At the LDA on r²SCAN+rVV10 geometries level, the Pt(001)/wz-Al₀.₆₇Sc₀.₃₃N(0001)/Pt(001) heterostructure under short-circuit conditions (8 cation layers thick, ordered alloy with minority cations in zigzag chains, fcc Pt strained to match the film, abrupt interfaces, single domain) (remark: the same calculation in r2SCAN+rVV10 missed its lab check; the electrode is strained by up to 5.8%; includes any change in the interface's bonding) shows an electron barrier change ΔΦn upon polarization switching (away from the electrode minus toward it) of -0.17 eV.
At the PBEsol on r²SCAN+rVV10 geometries level, a shorted thin-film capacitor of wurtzite-structured GaN(0001) with Nb-terminated NbN(111) as top and bottom electrodes (thickness 8 cation planes, NaCl-type NbN strained to the film, monodomain) (remark: the same calculation in r2SCAN+rVV10 missed its lab check; an interface reacted; a band edge is near the Fermi level in r2SCAN+rVV10, so carriers may spill into the film; includes any change in the interface's bonding) shows an electron barrier change ΔΦn upon polarization switching (away from the electrode minus toward it) of 0.54 eV.
At the PBEsol with a finer k-mesh on r²SCAN+rVV10 geometries level, a shorted capacitor of wurtzite Al0.75Y0.25N (0001) between N-ended TaN(111) electrodes (8 cation planes thick, ordered alloy with zigzag chains of the rarer cation, rock-salt TaN strained to fit the film, abrupt single-domain model) (remark: the same calculation in r2SCAN+rVV10 missed its lab check; the electrode is strained by up to 7.8%; an electrode reconstructed; includes any change in the interface's bonding) shows an electron barrier change ΔΦn upon polarization switching (away from the electrode minus toward it) of -0.25 eV.
At the LDA on r²SCAN+rVV10 geometries level, a shorted PbTiO₃-based FeCAP (P4mm phase, (001) orientation) with Pt(001) electrodes (17 cation planes thick, ending in PbO, fcc Pt strained to fit the film, single domain, with Ba in place of all the outermost cations at its top interface, at the bottom electrode) (remark: the same calculation in r2SCAN+rVV10 missed its lab check; carriers spilled into the film in r2SCAN+rVV10, so barriers and fields reflect a pinned band edge, not the interface; an interface reacted; includes any change in the interface's bonding) shows an electron barrier change ΔΦn upon polarization switching (away from the electrode minus toward it) of 0.25 eV.
At the r²SCAN+rVV10 level, a polar Pca2_1 Hf₀.₅Zr₀.₅O₂(001) slab between the (110) faces of two tungsten electrodes shorted together (8 cation planes thick, ordered alloy, bcc W strained to fit the film, abrupt single-domain model, polarization counted from cubic fluorite, with Ta in place of all the outermost cations and 1/2 O added for each outermost cation at its top interface, at the top electrode) (remark: this method missed its lab check; includes any change in the interface's bonding) shows an electron barrier change ΔΦn upon polarization switching (away from the electrode minus toward it) of 0.76 eV, an electron barrier change ΔΦn upon switching, scaled to the thick-film limit (polarization away from the electrode minus toward it) of 0.78 eV and an effective screening length of the electrodes of 0.063 Å.
According to r²SCAN+rVV10, a shorted BaTiO₃-based FeCAP (P4mm phase, (001) orientation) with Au(001) electrodes (17 cation planes thick, ending in BaO, fcc Au strained to fit the film, abrupt single-domain model) (remark: this method missed its lab check; includes any change in the interface's bonding) has an electron barrier change ΔΦn upon polarization switching (away from the electrode minus toward it) of 0.49 eV, an electron barrier change ΔΦn upon switching, scaled to the thick-film limit (polarization away from the electrode minus toward it) of 0.61 eV and an effective screening length of the electrodes of 0.079 Å.
At the LDA on r²SCAN+rVV10 geometries level, a shorted capacitor of polar (Pca21) Hf0.5Zr0.5O2 (001) between Ti-ended TiN(111) electrodes (8 cation planes thick, ordered alloy, rock-salt TiN strained to fit the film, abrupt single-domain model, polarization counted from cubic fluorite, with 1/6 O added for each outermost cation at its top interface, at the bottom electrode) (remark: the same calculation in r2SCAN+rVV10 missed its lab check; sensitive to spin; includes any change in the interface's bonding) shows an electron barrier change ΔΦn upon polarization switching (away from the electrode minus toward it) of 0.25 eV.
According to RPBE on r²SCAN+rVV10 geometries, a polar Pca2_1 Hf₀.₅Zr₀.₅O₂(001) slab between the (110) faces of two molybdenum electrodes shorted together (8 cation planes thick, ordered alloy, bcc Mo strained to fit the film, abrupt single-domain model, polarization counted from cubic fluorite, with 1/2 F added for each outermost cation at its top interface, at the top electrode) (remark: the same calculation in r2SCAN+rVV10 missed its lab check; includes any change in the interface's bonding) has an electron barrier change ΔΦn upon polarization switching (away from the electrode minus toward it) of -0.34 eV.
According to LDA on r²SCAN+rVV10 geometries, the Ni(111)/wz-AlN(0001)/Ni(111) heterostructure under short-circuit conditions (8 cation planes in the film, lattice mismatch taken up by straining the fcc nickel, sharp-interface monodomain model) (remark: the same calculation in r2SCAN+rVV10 missed its lab check; includes any change in the interface's bonding) has an electron barrier change ΔΦn upon polarization switching (away from the electrode minus toward it) of -0.20 eV.
At the PBEsol with a finer k-mesh on r²SCAN+rVV10 geometries level, a shorted BaTiO₃ FeCAP (P4mm phase, (001) orientation) with RuO₂-terminated SrRuO₃(001) on both sides (tFE = 17 cation layers, BaO-terminated, cubic perovskite SrRuO₃ strained to the FE lattice, sharp interfaces, single domain) (remark: the same calculation in r2SCAN+rVV10 missed its lab check; sensitive to spin; a band edge may be pinned at the Fermi level; includes any change in the interface's bonding) shows an electron barrier change ΔΦn upon polarization switching (away from the electrode minus toward it) of 0.68 eV.
According to PBEsol on r²SCAN+rVV10 geometries, (0001)-oriented WZ AlN between two shorted SrRuO₃(001) electrodes terminated by SrO planes (monodomain film of 8 cation layers, SrRuO₃ in the cubic perovskite structure strained to match it, abrupt interfaces) (remark: the same calculation in r2SCAN+rVV10 missed its lab check; an electrode reconstructed; carriers spilled into the film in r2SCAN+rVV10, so barriers and fields reflect a pinned band edge, not the interface; includes any change in the interface's bonding) has an electron barrier change ΔΦn upon polarization switching (away from the electrode minus toward it) of 4.50 eV.
According to PBEsol with a finer k-mesh on r²SCAN+rVV10 geometries, a short-circuited RhAl(110)/ZrO₂(001)/RhAl(110) capacitor with a ferroelectric Pca2_1 film (thickness 8 cation planes, CsCl-structured RhAl strained in plane to the ferroelectric, atomically sharp interfaces, monodomain, polarization with respect to the cubic fluorite phase) (remark: the same calculation in r2SCAN+rVV10 missed its lab check; includes any change in the interface's bonding) has an electron barrier change ΔΦn upon polarization switching (away from the electrode minus toward it) of -0.15 eV.
According to RPBE on r²SCAN+rVV10 geometries, a polar Pca2_1 Hf₀.₅Zr₀.₅O₂(001) slab between the (110) faces of two platinum electrodes shorted together (tFE = 8 cation layers, ordered alloy, Pt (FCC) strained to match the FE, single domain, abrupt metal/FE interfaces, P = 0 for cubic fluorite) (remark: the same calculation in r2SCAN+rVV10 missed its lab check; the electrode is strained by up to 5.7%; an electrode reconstructed; includes any change in the interface's bonding) has an electron barrier change ΔΦn upon polarization switching (away from the electrode minus toward it) of -0.46 eV.
According to PBEsol on r²SCAN+rVV10 geometries, a shorted PbTiO₃ FeCAP (P4mm phase, (001) orientation) with RuO₂-terminated SrRuO₃(001) on both sides (17 cation planes thick, ending in PbO, cubic perovskite SrRuO3 strained to fit the film, abrupt single-domain model, with Sr in place of all the outermost cations at its top interface, at the top electrode) (remark: the same calculation in r2SCAN+rVV10 missed its lab check; carriers spilled into the film in r2SCAN+rVV10, so barriers and fields reflect a pinned band edge, not the interface; sensitive to spin; a band edge is near the Fermi level in r2SCAN+rVV10, so carriers may spill into the film; includes any change in the interface's bonding) has an electron barrier change ΔΦn upon polarization switching (away from the electrode minus toward it) of 1.62 eV.
According to PBEsol with a finer k-mesh on r²SCAN+rVV10 geometries, a shorted thin-film capacitor of wurtzite-structured AlN(0001) with Ni-terminated NiAl(001) as top and bottom electrodes (single-domain film of 8 cation layers, abrupt interfaces, CsCl-type NiAl coherently strained to the film) (remark: the same calculation in r2SCAN+rVV10 missed its lab check; the electrode is strained by up to 6.0%; includes any change in the interface's bonding) has an electron barrier change ΔΦn upon polarization switching (away from the electrode minus toward it) of 0.57 eV.
According to PBEsol with a finer k-mesh on r²SCAN+rVV10 geometries, a shorted capacitor of wurtzite Al0.67Sc0.33N (0001) between Al-ended RhAl(001) electrodes (8 cation planes thick, ordered alloy with zigzag chains of the rarer cation, CsCl-type RhAl strained to fit the film, abrupt single-domain model) (remark: the same calculation in r2SCAN+rVV10 missed its lab check; the electrode is strained by up to 5.3%; a band edge may be pinned at the Fermi level; includes any change in the interface's bonding) has an electron barrier change ΔΦn upon polarization switching (away from the electrode minus toward it) of -1.00 eV.